Computed values

ScGa2Al (P4/mmm, tetragonal) by r2SCAN -> theoretical bandgap 0.00 eV
Sr2La4P3O2 (I4/mmm, tetragonal) by r2SCAN+rVV10 -> orbital-resolved DOS at EF for Sr 4d (eV⁻¹ per Sr atom) 0.045, orbital-resolved DOS at EF for La 5d (eV⁻¹ per La atom) 0.41, orbital-resolved DOS at EF for La 4f (eV⁻¹ per La atom) 0.050, orbital-resolved DOS at EF for P 3p (eV⁻¹ per P atom) 0.021, orbital-resolved DOS at EF for O 2p (eV⁻¹ per O atom) 0.011
BaZnCl4 (Pnna) by r2SCAN+rVV10 shifted to the HSE06 gap -> absorption threshold for vertical transitions at α = 1 μm⁻¹ 6.34 eV, theoretical offset of the absorption onset above the band gap 0.07 eV, absorption threshold for vertical transitions at α = 10 μm⁻¹ 6.87 eV, direct optical absorption coefficient α at λ = 589 nm 0.00 per μm, theoretical maximum power conversion efficiency of a 0.5 μm thick solar cell from direct absorption 0.0 %
RbNaPtP2 (Cmcm) by HSE06 -> theoretical smallest direct band-gap energy Eg,dir 1.22 eV, theoretical band gap including spin-orbit coupling 0.95 eV, theoretical minimum vertical band gap in the presence of SOC 1.17 eV
LiYPt2Ge2 (P-3m1, trigonal) by r2SCAN -> ε″ (interband, 0.5 eV) 30, ε″ (interband, 0.75 eV) 29, ε″ (interband, 1 eV) 21, ε″ (interband, 1.25 eV) 12, ε″ (interband, 1.5 eV) 14, ε″ (interband, 2 eV) 10
Hf4IrPd3 (Pm, monoclinic) by r2SCAN -> orbital-resolved DOS at EF for Hf 5d (eV⁻¹ per Hf atom) 0.93, orbital-resolved DOS at EF for Ir 5d (eV⁻¹ per Ir atom) 0.16, orbital-resolved DOS at EF for Pd 4d (eV⁻¹ per Pd atom) 0.13
Y4Sc3S8 (C2/m, monoclinic) by r2SCAN -> Drude plasma energy ħΩ_p 4.18 eV, r.m.s. Fermi speed 6.10 ×10⁵ m/s, resistivity–mean free path product (ρλ) 18.4 ×10⁻¹⁶ Ω m², ωp,min 4.09 eV, Drude plasma energy (maximum over directions) 4.26 eV, figure of merit ρλ along the optimal transport axis 17.8 ×10⁻¹⁶ Ω m²
ErNi2Ge2 (I4/mmm, tetragonal) by r2SCAN -> reflectivity (450 nm) 40 %, reflectivity (550 nm) 38 %, reflectivity (633 nm) 43 %, reflectivity (650 nm) 46 %
KRhAs2O7 (P-1, triclinic) by r2SCAN shifted to the HSE06 gap -> absorption threshold for vertical transitions at α = 1 μm⁻¹ 3.67 eV, theoretical offset of the absorption onset above the band gap 0.23 eV, absorption threshold for vertical transitions at α = 10 μm⁻¹ 3.96 eV, direct optical absorption coefficient α at λ = 589 nm 0.00 per μm, theoretical maximum power conversion efficiency of a 0.5 μm thick solar cell from direct absorption 0.7 %
Sc2Ir5Ge (Pbam, orthorhombic) by r2SCAN -> dNN(Ir–Ge) 2.58 angstrom, Ir–Ir nearest-neighbor distance 2.70 angstrom, dNN(Sc–Ir) 2.70 angstrom
Ba3AlSn2O9 (P-3m1, trigonal) by r2SCAN -> total spin magnetic moment with spin-orbit coupling 1.00 μB per formula unit
Ca4Ag3 (R-3m, rhombohedral) by r2SCAN -> shear modulus 9.9 GPa, E 27.0 GPa, Poisson's ratio 0.36, calculated density 4.05 g cm⁻³, bulk modulus under hydrostatic loading 31.1 GPa, universal anisotropy index (5G_V/GR + KV/KR − 6) 0.30
Y2Pd4CuP3 (P-4m2, tetragonal) by r2SCAN -> EFG Vzz (Y) -1.82 ×10²¹ V/m², Y quadrupolar asymmetry parameter ηQ 0.32, EFG Vzz (Cu) 1.99 ×10²¹ V/m², Cu quadrupolar asymmetry parameter ηQ 0.00, abs(CQ) for Cu 10.6 MHz, highest-frequency Cu NQR line 5.30 MHz
Cs4ZrTe4 (P42/nmc) by r2SCAN+rVV10 -> EFG Vzz (Cs) 2.96 ×10²¹ V/m², Cs quadrupolar asymmetry parameter ηQ 0.98, abs(CQ) for Cs 0.246 MHz, highest-frequency Cs NQR line 0.047 MHz, EFG Vzz (Zr) 1.77 ×10²¹ V/m², Zr quadrupolar asymmetry parameter ηQ 0.00
RbNa2BeF6 (C2/c) by r2SCAN -> dNN(Be–F) 1.54 angstrom, F–F nearest-neighbor distance 1.96 angstrom, dNN(Na–F) 2.15 angstrom, dNN(Rb–F) 2.77 angstrom
V2O3F (Amm2, orthorhombic) by r2SCAN+U -> effective density of states in the valence band at 300 K 6.2e+19 cm⁻³, energy offset ΔE to the next same-spin valence band 0.01 eV, energy spacing ΔE between the α- and β-spin valence-band tops 1.87 eV
ordered Mg0.2Zn0.8Cu (P4/mmm, tetragonal) by r2SCAN -> ε″ (interband, 0.5 eV) 50, ε″ (interband, 0.75 eV) 16, ε″ (interband, 1 eV) 5.4, ε″ (interband, 1.25 eV) 2.7, ε″ (interband, 1.5 eV) 1.7, ε″ (interband, 2 eV) 1.2
Ca2Au7Ga (P-4m2) by r2SCAN -> EFG Vzz (Ca) 2.69 ×10²¹ V/m², Ca quadrupolar asymmetry parameter ηQ 0.20, abs(CQ) for Ca 2.65 MHz, highest-frequency Ca NQR line 0.566 MHz, EFG Vzz (Ga) -1.63 ×10²¹ V/m², Ga quadrupolar asymmetry parameter ηQ 0.00
CaCu6Ga12 (R-3m) by r2SCAN -> D(EF) 0.27 per eV per atom
Cs2BeCl4 (Pnma, orthorhombic) by r2SCAN+rVV10 -> elastic tensor component C11 30.1 GPa, elastic tensor component C12 11.8 GPa, elastic tensor component C13 12.1 GPa, elastic tensor component C22 33.8 GPa, elastic tensor component C23 9.9 GPa, elastic tensor component C33 31.1 GPa
LiMnO4·3H2O (P63mc, hexagonal) by r2SCAN+rVV10 -> shear modulus 17.0 GPa, E 42.5 GPa, Poisson's ratio 0.25, calculated density 2.28 g cm⁻³, bulk modulus under hydrostatic loading 27.1 GPa, universal anisotropy index (5G_V/GR + KV/KR − 6) 0.41; vs measured: density 2.06 g/cm³ (hexagonal, 298 K)
ZrPdPt2 (P4/mmm) by r2SCAN -> dNN(Pd–Pt) 2.83 angstrom, dNN(Zr–Pt) 2.83 angstrom
ordered CaIrGa1.5Al0.5 (Cm, monoclinic) by r2SCAN -> ε″ (interband, 0.5 eV) 45, ε″ (interband, 0.75 eV) 28, ε″ (interband, 1 eV) 27, ε″ (interband, 1.25 eV) 22, ε″ (interband, 1.5 eV) 21, ε″ (interband, 2 eV) 11
C16H14OS (Pc, monoclinic) by r2SCAN+rVV10 -> E_hull 166 meV/atom, cohesive energy per atom 5.12 eV per atom, calculated density 1.39 g cm⁻³